DFT results

Compound & Symmetry & System & Method & E$_{surf}$ [J/m²] \\
\hline
RhAs & Pnma & (011) surface & DFT-PBEsol & 0.92 \\